Computed values

- Zr₄N (space group Pm-3m), neutral missing N atom, 40-atom simulation cell, N-rich chemical potentials: PET-MAD-S 1.6 (machine-learned potential) formation energy 4.53 eV
- HfTiP (space group P31m), neutral missing Ti atom, pure-element reservoirs, 27-atom supercell: SCAN (remark: doubtful: it includes the strain energy of another functional's geometry) formation energy 1.56 eV
- TaCuGe2 (space group P4/nmm), neutral Ta vacancy, 32-atom cell, from the pure elements: SOGGA (remark: doubtful: it includes the strain energy of another functional's geometry) formation energy 1.90 eV
- YRh6Si4 (space group P-6m2), neutral Si vacancy (9-fold site), 33-atom cell, from the pure elements: r2SCAN+SOC (remark: doubtful: it includes the strain energy of another functional's geometry) formation energy 4.43 eV
- Zr₄NiCu (space group I422), neutral Zr antisite on the Ni site, pure-element reservoirs, 24-atom supercell: r²SCAN formation energy 1.90 eV
- Ba₃MgTaNbO₉ (space group P3m1), neutral missing Ba atom (site 2 of 3), pure-element reservoirs, 30-atom supercell: BLYP (remark: doubtful: it includes the strain energy of another functional's geometry) formation energy 8.49 eV
- HgZnTe₂ (space group Pna2₁), neutral missing Te atom (site 1 of 2), pure-element reservoirs, 32-atom supercell: r2SCAN+rVV10 (remark: doubtful: it includes the strain energy of another functional's geometry) formation energy 1.95 eV
- SiGe (space group R3), neutral Ge vacancy (next to 4 Si), 32-atom cell, Si-rich: GGA-PBEsol formation energy 1.46 eV
- CdAl₄P₄Se (space group R3m), neutral missing P atom (site 3 of 4), pure-element reservoirs, 40-atom supercell: r2SCAN+D3(BJ)-ATM formation energy 4.64 eV
- ZrSnPt₃Se₁₀ (space group P3m1), neutral missing Pt atom (site 2 of 3), pure-element reservoirs, 45-atom supercell: optB86b-vdW (remark: doubtful: it includes the strain energy of another functional's geometry) formation energy 3.36 eV
- Mg₂Ir₂Ga (space group P4/mbm), neutral Ga antisite on the Mg site, pure-element reservoirs, 40-atom supercell: PET-OMAD-S (machine-learned potential) formation energy 0.34 eV
- K2Li2PbO4 (space group C2/m), neutral K vacancy, 27-atom cell, from the pure elements: r²SCAN formation energy 3.78 eV
- NaBiF₆ (sodium hexafluorobismuthate) (space group R-3), neutral interstitial F, pure-element reservoirs, 32-atom supercell: r²SCAN formation energy 0.88 eV
- Ga₅AlN₅As (space group P3m1), neutral missing As atom, pure-element reservoirs, 48-atom supercell: GGA-PBEsol (remark: doubtful) formation energy -1.05 eV
- Y₂GeCl₂ (space group R-3m), neutral Cl antisite on the Ge site, pure-element reservoirs, 35-atom supercell: HSE06+D3(BJ) (remark: doubtful: it includes the strain energy of another functional's geometry) formation energy -1.05 eV
- Sr₂Ir₄SnSb₃ (space group P-4m2), neutral missing Sr atom, pure-element reservoirs, 30-atom supercell: r²SCAN formation energy 3.66 eV
- Mo₂RuAl₅ (space group P4/mmm), neutral Al antisite on the Mo site (next to 12 Al), pure-element reservoirs, 32-atom supercell: HSE (remark: doubtful: it includes the strain energy of another functional's geometry) formation energy 0.99 eV
- La3Bi2Te (space group P-3m1), neutral Te vacancy, 24-atom cell, from the pure elements: PET-OMat-S (machine-learned potential) formation energy 4.16 eV
- Ti₃ZnCN (space group P-3m1), neutral Zn antisite on the Ti site (next to 3 N), pure-element reservoirs, 48-atom supercell: MS-PBEl (remark: doubtful: it includes the strain energy of another functional's geometry) formation energy 2.25 eV
- LaZn₂Al₂ (space group I4/mmm), neutral interstitial La, pure-element reservoirs, 25-atom supercell: GGA-PBEsol formation energy 5.56 eV
- Hf2Sn3S4Se6 (space group P3m1), neutral Hf vacancy (next to 6 S), 45-atom cell, from the pure elements: vdW-DF-cx (remark: doubtful: it includes the strain energy of another functional's geometry) formation energy 8.64 eV
- Ru₄Zn₂GaGe (space group P4/mmm), neutral missing Ga atom, pure-element reservoirs, 32-atom supercell: HSE (remark: doubtful: it includes the strain energy of another functional's geometry) formation energy 4.83 eV
- CsNa₂SbSe₄ (space group I-42m), neutral missing Cs atom, pure-element reservoirs, 32-atom supercell: r2SCAN+D3(BJ) formation energy 4.52 eV
- Mg₆Sn₅Bi (space group C2/m), neutral missing Mg atom (next to 2 Bi, 4 Mg and 6 Sn), pure-element reservoirs, 24-atom supercell: r2SCAN+rVV10 (remark: doubtful: it includes the strain energy of another functional's geometry) formation energy 0.31 eV
- SrRuCoAs2 (space group I-4m2), neutral Ru-on-Co antisite, 25-atom cell, from the pure elements: rev-vdW-DF2 (remark: doubtful: it includes the strain energy of another functional's geometry) formation energy 0.05 eV
- Ga₃Al₄As₇ (space group R3), neutral missing As atom (site 3 of 3), pure-element reservoirs, 28-atom supercell: AM05 (remark: doubtful: it includes the strain energy of another functional's geometry) formation energy 3.97 eV
- LaGaSe₂ (space group C2), neutral missing Ga atom, pure-element reservoirs, 32-atom supercell: DFT-LDA (remark: doubtful: it includes the strain energy of another functional's geometry) formation energy 0.90 eV
- MgY2N (space group P63/mmc), neutral Mg vacancy, 32-atom cell, from the pure elements: HSE (remark: doubtful: it includes the strain energy of another functional's geometry) formation energy 1.29 eV
- YO (yttrium(II) oxide) (space group R-3m), neutral missing O atom, 28-atom simulation cell, Y-rich chemical potentials: r²SCAN formation energy 0.64 eV
- RuIr (space group Cm), neutral missing Ir atom (site 4 of 5), 30-atom simulation cell, Ir-rich chemical potentials: HSE (remark: doubtful: it includes the strain energy of another functional's geometry) formation energy 2.78 eV
- La2Rh3Ge (space group R-3m), neutral Rh-on-Ge antisite, 24-atom cell, from the pure elements: HSE (remark: doubtful: it includes the strain energy of another functional's geometry) formation energy 1.09 eV
- MnNi₅P (space group P4/mmm), neutral missing P atom, pure-element reservoirs, 28-atom supercell: MACE-MPA-0 (machine-learned potential) formation energy 3.56 eV